Computed values

Calculations on cubic Be2Ge (No. 225) (+2.25% biaxial strain in the (110) plane) with r²SCAN yield a lowest Γ-point phonon frequency excluding acoustic modes (imaginary reported as negative) of 334.4 cm⁻¹. With CHGNet 0.3.0 (machine-learned potential), we obtain for tetragonal ordered ZnSe0.5S0.5 (No. 115) (+1% biaxial strain in the (001) plane) a lowest Γ-point phonon frequency excluding acoustic modes (imaginary reported as negative) of 90.65 cm⁻¹.